1. the reaction WO(OH)* → WO2* + H* on Si-terminated tetragonal WSi2(112): harmonic transition-state theory on RPBE//rev-vdW-DF2 (remark: the surface itself rearranges) log₁₀(k_−1/s⁻¹), reverse step, per site with θ = 1 for each reacting adsorbate, T = 300 °C 1.1
2. the reaction TiCpCl3* + H* → TiCl3* + CpH* on Si-terminated C49-TiSi2(021) (axes a < c < b): harmonic transition-state theory on RPBE//rev-vdW-DF2 (remark: the surface itself rearranges; only an estimate, as no saddle converged) log₁₀(k_−1/s⁻¹), reverse step, per site with θ = 1 for each reacting adsorbate, T = 300 °C 3.1